Calculated properties

HfTi₂NbSi₈ (Pm, #6) was studied in PBEsol, where its D(E) averaged from about 0.4 eV below to about 0.4 eV above EF equals 0.368 states/eV per atom. CdCuW₂O₈ (P2, #3) was studied in PBE, where its D(E) averaged from about 0.4 eV below to about 0.4 eV above EF equals 0.202 states/eV per atom, its spin polarisation near the Fermi level equals -72.87 % and its maximum local spin moment equals 0.607 Bohr magnetons. Within LDA, Hf₂Nb₂Mo₂C₅ (Cm, #8) (+1.6% biaxial strain in the (001) plane, other dimensions held) is found to have a D(E) averaged from about 0.4 eV below to about 0.4 eV above EF of 0.361 states/eV per atom. TaGe₂Sb (P3m1, #156) was studied in r2SCAN+rVV10, where its D(E) averaged from about 0.4 eV below to about 0.4 eV above EF equals 0.467 states/eV per atom. TaW₃O₈ (Pmmm, #47) (-1.5% biaxial strain in the (100) plane) was studied in PBE, where its D(E) averaged from about 0.4 eV below to about 0.4 eV above EF equals 0.412 states/eV per atom, its E(ε) − E(0) equals 9.757 meV per atom and its mean in-plane normal stress in the tension-positive convention equals -8.673 GPa. Within LAK, orthorhombic nickel germanide is found to have a D(E) averaged from about 0.4 eV below to about 0.4 eV above EF of 0.285 states/eV per atom. V6O13 (C2/m) (-1% biaxial strain in the (001) plane) was studied in PBE, where its D(E) averaged from about 0.4 eV below to about 0.4 eV above EF equals 0.319 states/eV per atom, its spin polarisation near the Fermi level equals 62.67 %, its maximum local spin moment equals 0.726 Bohr magnetons, its E(ε) − E(0) equals 2.747 meV per atom and its mean in-plane normal stress in the tension-positive convention equals -3.745 GPa. Ir₂Ni₆GeSi₇ (Pm, #6) (-1% biaxial strain in the (001) plane) was studied in r²SCAN, where its D(E) averaged from about 0.4 eV below to about 0.4 eV above EF equals 0.254 states/eV per atom, its E(ε) − E(0) equals 2.507 meV per atom and its mean in-plane normal stress in the tension-positive convention equals -3.227 GPa. Within optB88-vdW, InSc₅N₅Sb (P3m1, #156) is found to have a D(E) averaged from about 0.4 eV below to about 0.4 eV above EF of 0.186 states/eV per atom. Within PBE, SrMg2 (Fd-3m) is found to have a D(E) averaged from about 0.4 eV below to about 0.4 eV above EF of 0.748 states/eV per atom and a structural energy difference relative to the P63/mmc form of 3.00 meV per atom. Nb₃MoS₈ (Pmm2, #25) was studied in LDA+SOC (remark: doubtful), where its D(E) averaged from about 0.4 eV below to about 0.4 eV above EF equals 0.575 states/eV per atom. Within r²SCAN, WTiV₂O₈ (Pm, #6) is found to have a D(E) averaged from about 0.4 eV below to about 0.4 eV above EF of 0.291 states/eV per atom, a spin polarisation near the Fermi level of 79.60 % and a maximum local spin moment of 1.644 Bohr magnetons. Nb₃CN₂ (C2/m, #12) (+3.6% uniaxial strain along [001], other dimensions held) was studied in PBE, where its D(E) averaged from about 0.4 eV below to about 0.4 eV above EF equals 0.413 states/eV per atom, its E(ε) − E(0) equals 20.11 meV per atom and its axial stress under uniaxial loading (tensile positive) equals 15.39 GPa. Sr₂ZrRuO₆ (P4/mbm, #127) was studied in r²SCAN, where its D(E) averaged from about 0.4 eV below to about 0.4 eV above EF equals 0.356 states/eV per atom. Within PBE, Mg₂Nb (Fddd, #70) is found to have a D(E) averaged from about 0.4 eV below to about 0.4 eV above EF of 0.797 states/eV per atom. Ge₂BiGaTe₅ (P3m1, #156) (P3m1 order with 10% unlike pairs) was studied in SCAN, where its D(E) averaged from about 0.4 eV below to about 0.4 eV above EF equals 0.322 states/eV per atom. tetragonal pentamolybdenum trisilicide (I4/mcm, #140) (+4.5% biaxial strain in the (110) plane) was studied in PBEsol, where its D(E) averaged from about 0.4 eV below to about 0.4 eV above EF equals 0.711 states/eV per atom, its E(ε) − E(0) equals 74.58 meV per atom and its mean in-plane normal stress in the tension-positive convention equals 17.27 GPa. Within PBE, PtPb₃P₂ (P1, #1) is found to have a D(E) averaged from about 0.4 eV below to about 0.4 eV above EF of 0.393 states/eV per atom. ZrSnSe₄ (Imma, #74) (+2% biaxial strain in the (100) plane, other dimensions held) was studied in PBEsol, where its D(E) averaged from about 0.4 eV below to about 0.4 eV above EF equals 0.321 states/eV per atom. Within LDA (VWN), monoclinic molybdenum ditelluride is found to have a D(E) averaged from about 0.4 eV below to about 0.4 eV above EF of 0.371 states/eV per atom. Within PBEsol, CrTi₄NbN₆ (P3̄m1, #164) (+1% uniaxial strain along [0001]) (remark: doubtful) is found to have a D(E) averaged from about 0.4 eV below to about 0.4 eV above EF of 0.441 states/eV per atom, a maximum local spin moment of 2.144 Bohr magnetons and an E(ε) − E(0) of 1.053 meV per atom. Within LDA (VWN), V₁₀Sn₃Si₃ (P6̄2m, #189) (-3.6% biaxial strain in the (10-10) plane) is found to have a D(E) averaged from about 0.4 eV below to about 0.4 eV above EF of 0.806 states/eV per atom. Within RPBE, Sb₂TaOsO₈ (I4̄, #82) is found to have a D(E) averaged from about 0.4 eV below to about 0.4 eV above EF of 0.235 states/eV per atom, a spin polarisation near the Fermi level of -24.26 % and a maximum local spin moment of 0.411 Bohr magnetons. CdCu₂O₃ (Cm, #8) was studied in PBE, where its D(E) averaged from about 0.4 eV below to about 0.4 eV above EF equals 0.806 states/eV per atom. Mg4As2O9 (P-3) (P-3 order with 25% unlike pairs) was studied in PBE, where its D(E) averaged from about 0.4 eV below to about 0.4 eV above EF equals 0.480 states/eV per atom and its total energy with respect to the P3̄c1 configuration with 50% unlike-atom pairs equals 314.5 meV per atom. NaLiMn4S8 (F-43m) (at 15 GPa) was studied in PBE, where its D(E) averaged from about 0.4 eV below to about 0.4 eV above EF equals 0.399 states/eV per atom, its spin polarisation near the Fermi level equals -89.04 % and its maximum local spin moment equals 2.337 Bohr magnetons. Within r²SCAN, Au₄Cu₂Pd₃Sn₃ (P3m1, #156) is found to have a D(E) averaged from about 0.4 eV below to about 0.4 eV above EF of 0.468 states/eV per atom. MnAl₆ (Cmcm, #63) was studied in MS2, where its D(E) averaged from about 0.4 eV below to about 0.4 eV above EF equals 0.286 states/eV per atom. Within optB88-vdW, HfZrN (Pm, #6) (+0.75% biaxial strain in the (001) plane) is found to have a D(E) averaged from about 0.4 eV below to about 0.4 eV above EF of 0.513 states/eV per atom. WTi₂SnS₈ (C2/m, #12) was studied in GFN1-xTB (tight binding), where its D(E) averaged from about 0.4 eV below to about 0.4 eV above EF equals 0.589 states/eV per atom, its G_VRH equals 22.65 GPa and its VRH Young's modulus equals 54.91 GPa. La4BiSb (Cmcm) was studied in PBE, where its D(E) averaged from about 0.4 eV below to about 0.4 eV above EF equals 1.202 states/eV per atom and its total energy with respect to the I4mm-ordered phase equals 2.019 meV per atom. Within PBEsol, Nb₈Ni₂SnSi (P422, #89) (+2.25% biaxial strain in the (110) plane) is found to have a D(E) averaged from about 0.4 eV below to about 0.4 eV above EF of 0.942 states/eV per atom, an E(ε) − E(0) of 16.07 meV per atom and a mean in-plane normal stress in the tension-positive convention of 6.920 GPa.